{"compound": "an O vacancy near the interface of SiO2 on the polar faces of 4H-SiC", "system": "4.0 Å into the amorphous SiO2 from interface 1, the Si face, (0001), of 4H-SiC against SiO2, at a site bonded to 2 Si", "method": "TASK", "remark": "one site in one model; one charge is only metastable; the same calculation in HSE06 missed its lab check", "thermodynamic charge-state transition energy (+1/0) measured from the valence band top of 4H-SiC [eV]": -0.82}